compound; symmetry; case; functional; substitution energy [eV]
MoSi5C6; P3m1; Ga substituting for Si (site 4 of 5), 1 in 20; DFT (r2SCAN); 1.89
trigonal U2PN2; P-3m1; arsenic-for-phosphorus substitution, 1 of 6 replaced; DFT-PBEsol; 0.45